Simulation summary

gas-phase dissociative ionization e⁻ + InMeCl → InMe + Cl⁺ + 2 e⁻ | PBE0-D3(BJ)//ωB97X-D3(BJ) (remark: not checked against measurements) | thermochemical threshold E_th(0 K): 15.81 eV
a C dangling bond (backed by three Si) near the interface of SiO2 on the polar faces of 4H-SiC, 1.0 Å into the 4H-SiC from interface 2, the C face, (000-1), of 4H-SiC against SiO2 | DFT-HSE06 (remark: one site in one model; one charge is only metastable; this method failed its lab check) | position of the +1/0 charge transition level relative to the valence-band maximum of 4H-SiC: -0.19 eV | E_C − ε(+1/0) of 4H-SiC: 3.33 eV | (+1/0) charge transition level above the a-SiO₂ VBM: 2.17 eV | conduction band minimum of amorphous SiO₂ minus the (+1/0) charge transition level: 5.30 eV
film of SiO₂ on (110) Si₀.₇₅Ge₀.₂₅ fully strained to Si, Si atom (bonded to 2 Si at 2.32 to 2.35 Å and 1 Ge at 2.39 Å; 2.4 Å from the defect's centre; 4.6 Å into the Si0.75Ge0.25 from the interface) at a Si vacancy (charge -1; spin moment 1 μB; 4.5 Å into the Si0.75Ge0.25 from the interface) in a stack | HSE06 ΔSCF (remark: atoms' shifts narrowly missed their lab check; one small model of the interface; the mean of any spin-split line; includes a move of the unpaired electrons, which photoemission may not show; the frozen core made Si's shifts 12% too large in test molecules) | Si 2p chemical shift relative to the same atom in the absence of the defect: -0.91 eV
gaseous InMe(hfac)⁻, singlet, anion of: (hexafluoroacetylacetonato)(methyl)indium | ωB97X-D3(BJ) | stockholder (Hirshfeld) charge on In: 0.05 e | sum of Hirshfeld atomic charges over the CH3 ligand: -0.37 e | Hirshfeld charge on the hexafluoroacetylacetonato ligand: -0.68 e
gas-phase dissociation YCl2(OEt)⁺ → YCl(OEt) + Cl⁺ | ωB97M-V//ωB97X-D3(BJ) (remark: not checked against measurements) | dissociation energy (T = 0 K): 8.83 eV
gas-phase addition reaction of MoO₂Cl₂ with Si₂H₆ giving Mo(SiH₃O)₂Cl₂ | ωB97X-D3(BJ) | interatomic distance across the former Si–Si bond in the product: 5.40 Å | MBO(Si···Si) in the product, broken bond: 0.00 | product Si-O bond length (bond formed by the reaction): 1.67 Å | Mayer's bond order for the new silicon-oxygen bond in the reaction product: 0.99 | q_Hirshfeld(Mo) in the product: 0.79 e | Hirshfeld atomic charge of the silicon at the reaction centre in the product: 0.39 e
Σ5 (310)[001] symmetric tilt coincidence-site-lattice boundary in CsCl-type RuAl with Mo occupying the Al site, substituting for Al 2.6 Å from the boundary plane, one solute atom per 0.84 nm² | DFT-r2SCAN (remark: not checked against measurements) | ΔE_seg from a substitutional site in bulk RuAl (negative = attractive): 0.59 eV
amorphous InGaZnO₄ with a low mass density of 5.53 g cm⁻³, O atom (bonded to 1 In and 2 Zn; 3.31 Å from the defect) at an O vacancy (charge +2; the missing O was bonded to 2 Ga and 2 Zn; nearest metals Zn at 2.1 Å, Ga at 2.3 Å, Ga at 2.4 Å, Zn at 2.4 Å and Ga at 2.9 Å) | HSE06 on r2SCAN geometries (remark: such values missed their lab check; a learned potential made the glass) | C_Q(¹⁷O): 5.60 MHz
clean α-Al₂O₃(0001), etch step *AlF + HF(g) → *AlF-F + H (on 1 O) (HF splitting its H-F bond; once the site has reacted with 1 HF), 1.37 nm² cell | HSE06-D3(BJ)//r2SCAN+rVV10 (remark: not checked against measurements; a barrierless path may exist) | E(TS) − E(adsorbed state): 0.57 eV | energy of the TS referenced to the separated reactants: -0.07 eV | reverse activation barrier, E_a,rev: 0.27 eV
clean W(110) surface, surface W atom (bonded to H and 10 W, and to Si of the adsorbate; 0.1 Å above the adsorbate-free surface's top heavy atom; one of 2 alike) beside the adsorbed product of the step SiH2Cl2 → SiH2Cl* + Cl*, coverage 0.88 per nm² | PBEsol ΔSCF on r2SCAN+rVV10 geometries (remark: its lab check passed, but had no case like this; the product may have lower forms) | W 4f7/2 binding energy (referenced to the Fermi level, calibrated to one measured line): 31.13 eV | binding energy offset of the tungsten 4f7/2 photoemission peak from the substrate's own peak: -0.26 eV
Si₃N₄ on polar Al₀.₂₅Ga₀.₇₅N surfaces, N atom (bonded to 3 Si at 1.73 to 1.86 Å; 3.0 Å from the defect's centre; 3.9 Å into the amorphous Si3N4 from the interface at the N face (000-1) of Al0.25Ga0.75N) at an N vacancy (charge +2; spin moment 1 μB; 1.8 Å into the amorphous Si3N4 from the interface at the N face (000-1) of Al0.25Ga0.75N) in a stack | PBEsol ΔSCF on HSE06 geometries (remark: atoms' shifts narrowly missed their lab check; one small model of the interface) | initial-state contribution to the N 1s core-level shift relative to the same atom without the defect: 0.91 eV | screening part of the defect-induced N 1s core-level shift (same atom, with vs. without the defect): 0.06 eV
gas-phase reaction Al(CH3CH(CH3)O)(CH3)2 + Si(NH2)4 → Al(NHSi(NH2)3)(CH3CH(CH3)O)(CH3) + CH4, second reactant: a molecular model of an amino group; surface modeled: silicon nitride | PBE0-D3(BJ)//ωB97X-D3(BJ) (remark: not checked against measurements; the new group bends back onto the metal, which a surface may not allow) | ΔH_r(T = 298 K): -159.0 kJ mol⁻¹
bare Cu(100), reaction MoOCl4 → MoOCl3* + Cl*, 1.01 nm² cell, gas at 10 Pa | transition-state theory on optB88-vdW//r2SCAN+rVV10 (remark: r2SCAN+rVV10 missed its lab check on sticking probabilities; an upper limit; no saddle was found) | log10 of the reactive sticking probability at 250 °C: 0.0
an isolated pair of neutral V and Y atoms, lowest electronic state found, head-on collision, by centre-of-mass energy | scalar-relativistic LDA (remark: not checked against measurements) | turning-point distance for a collision energy of 1 eV: 1.654 Å | turning-point distance for a collision energy of 3 eV: 1.582 Å | turning-point distance for a collision energy of 10 eV: 1.446 Å | turning-point distance for a collision energy of 30 eV: 1.264 Å | turning-point distance for a collision energy of 100 eV: 1.025 Å | turning-point distance for a collision energy of 300 eV: 0.802 Å
[NbO(C₄H₄O₆)(OH)₂]⁻ in aqueous solution, distorted octahedral, singlet, ligand bound by 1 alcohol OH and 2 carboxyl O, protonated at alcohol O and coordinated alcohol O; ligand, in any protonation state: L-tartrate | B3LYP-D4/C-PCM with no outer waters | highest harmonic frequency: 3793 cm^-1
breakdown of CCHCHCC already adsorbed on ruthenium (101̄1) into CCHCHC* and adsorbed C | RPBE//rev-vdW-DF2 (remark: not checked against measurements) | ΔE_r (each adsorbed species calculated separately): -0.91 eV
aqueous-phase deprotonation reaction [In(NO₃)(H₂O)₅]²⁺ → [In(NO₃)(OH)(H₂O)₄]⁺ + H⁺, ligand, in any protonation state: nitrate | PBE0-D3(BJ)/SMD//B3LYP-D4 with no outer waters and a literature proton hydration energy (remark: the same calculation in ωB97M-V/SMD missed its lab check; the method's mean absolute error on like measurements is 4.1 log units) | pKa value at 25 °C: 1.3
gas-phase dissociative electron attachment e⁻ + Zr(OMe)4(CO) → Zr(OMe)3(CO)⁻ + OCH3 | B2GP-PLYP-D3(BJ)//ωB97X-D3(BJ) (remark: not checked against measurements) | thermochemical threshold E_th(0 K): 3.67 eV
elementary step cyclo[CH(SiI₂)CHCHCHCH]_ads → cyclo[CH(SiI)CHCHCHCH]_ads + I_ads at the Si-terminated NbSi₂(101̄2) surface | optB88-vdW//rev-vdW-DF2 (remark: not checked against measurements; a bond is so stretched that an adsorbate may be little more than its pieces) | ΔE_r (each adsorbed species calculated separately): -0.27 eV
Al_Zn at the 180° domain wall parallel to (213̄0) in hexagonal wurtzite ZnO, an IDB* with a kink every 2½ cells, whose step moves those kinks, charge +1, one defect per 89 Å² of wall | r2SCAN+rVV10 (remark: not checked against measurements; uncorrected for its images' field, which can attract the wall) | energy barrier for the domain wall to step through the defect in the easier direction: 0.650 eV | energy barrier for the DW to step through the point defect, hard direction of motion: 0.652 eV | E_a for domain-wall motion past the defect (overall, easy direction): 0.662 eV | overall DW propagation barrier across the defect site (harder direction): 0.733 eV
gaseous Nb(OMe)2⁺, triplet, cation of: dimethoxoniobium | r2SCAN-D4//ωB97X-D3(BJ) (remark: the singlet is spin-contaminated, so the true gap is probably about twice this) | E(singlet) − E(triplet): 0.07 eV
gas-phase reaction Al(CH2CHCH2)(C2H5)2 → Al(CH2CHCH2) + CH3CH2CH2CH3 | r2SCAN+rVV10//PBE0-D3(BJ) (remark: not checked against measurements) | ΔH_r(T = 298 K): 112.2 kJ mol⁻¹
all-amorphous ZrO₂-on-Al₂O₃ stack, Al atom (bonded to 4 O at 1.71 to 1.85 Å; 2.7 Å from the defect's centre; 4.4 Å into the amorphous Al2O3 from the interface) at an O vacancy (charge +2; 5.2 Å into the amorphous Al2O3 from the interface) in a stack | HSE06 ΔSCF (remark: atoms' shifts narrowly missed their lab check; one small model of the interface; includes a wider rearrangement of the stack; the frozen core made Al's shifts 12% off in test molecules) | Al 2p chemical shift relative to the same atom in the absence of the defect: 1.38 eV
surface-hydroxylated anatase TiO₂(001) (4.7 OH_t/nm²), surface O atom (bonded to H and 2 Ti, and to Mo of the adsorbate; 1.3 Å below the adsorbate-free surface's top heavy atom) beside the adsorbed product of the step O-H* + MoO2Cl2 → O-MoO2Cl* + HCl, coverage 0.78 per nm² | HSE06 ΔSCF on r2SCAN+rVV10 geometries (remark: its lab check passed, but had no case like this; the real surface's full reconstruction is left out; the product may have lower forms) | binding energy E_b of the oxygen 1s level with respect to the vacuum level of the surface without adsorbates (calibrated to one measured line): 537.16 eV | binding energy offset of the oxygen 1s photoemission peak from the substrate's own peak: 1.41 eV
monoclinic arsenic triselenide, substitutional antimony impurity at the selenium site (SbSe), on the 4e site with 2 As neighbours at a mean 2.45 Å | DD-RSH-CAM | shortest Sb–As bond length, q = -1: 2.66 Å | off-centre displacement of the Sb atom at charge -1: 0.41 Å
Pca2_1 HfO₂ (001) slab in vacuum (6 cation layers), polar axis c, 1×2 cell, with 2 × (OH⁻ added on the positive face and H⁺ added on the negative face), doped with 1 Nb for Hf and 1 N for O per 52 Å² cell, dopants in the outermost cation layer at the polarization's negative face | r2SCAN+rVV10 (remark: not checked against measurements; sensitive to the arrangement of H; the k-mesh can miss a band edge) | ionization energy I at the face with positive polarization charge: 6.77 eV | ionization energy of the negative polar surface: 6.99 eV | EA of the positively polarized surface: 2.85 eV | electron affinity χ of the negatively poled surface: 3.08 eV | calculated E_g (counting any surface states): 3.91 eV
CH₃C(CH₂)CH₃ adsorbed on the Mo(111) surface | optB88-vdW//rev-vdW-DF2 (remark: the same calculation in rev-vdW-DF2 missed its lab check) | adsorption energy E_ads (negative = bound): -1.32 eV | E_form using CH₄ gas and H₂ gas as references: 1.95 eV
otherwise clean Si(001)-2×1, reaction GeH3* → GeH2* + H* (decomposition of an adsorbed fragment; the group's H moves to a surface Si atom that is bonded to its site, and its Ge atom bonds to a surface Si atom that is bonded to its site) at neighbouring atoms of two dimers in one row (Si-GeH3 and Si-H), 2.36 nm² cell | r2SCAN+rVV10 (remark: this method missed its lab check on barriers; a state with two lone dangling bonds may have a lower, spin-polarized form; the path was followed in a higher electronic state) | E_act: 0.48 eV | barrier for the reverse reaction: 0.79 eV
SiO2 on Si(111), O atom (bonded to 2 Si at 1.60 to 1.67 Å with an angle of 151°; 4.0 Å from the defect's centre; 0.9 Å into the amorphous SiO2 from the interface) at interstitial H (charge -1; 3.0 Å into the Si from the interface) in a stack | r2SCAN ΔSCF on HSE06 geometries (remark: atoms' shifts narrowly missed their lab check; one small model of the interface) | core-level shift (CLS) of O 1s from its mean binding energy inside the pristine (defect-free) amorphous SiO₂: -1.54 eV
trisilylamine adsorbed on fluorinated monoclinic HfO2(001), with 7.6 bridging F per nm², coverage 0.95 per nm², reacted: split into Si2NH6 (on Hf) and SiH3 (on O), 1 Si-N bond opened | rev-vdW-DF2//r2SCAN+rVV10 (remark: not checked against measurements; one of several forms of this termination; the surface is metastable, as it has a lower form; other products may be lower) | ΔE_ads, reactive, from the gas phase (exothermic < 0): -0.91 eV
amorphous indium gallium zinc oxide (In:Ga:Zn = 1:3:2 in atomic ratio) with interstitial hydrogen, 168-atom sample no. 4 | HISS (remark: a learned potential made the glass; the activation energy is too high, to judge by measurements; the highest saddle's energy is only estimated) | percolation threshold energy for long-range hopping above the most stable site, charge state +1: 1.34 eV
the gas-phase reaction (CH3)3CNH2 → CH3C(CH3)NH2 + CH3 | optB88-vdW//PBE0-D3(BJ) | ΔH_r(T = 298 K): 316.9 kJ mol⁻¹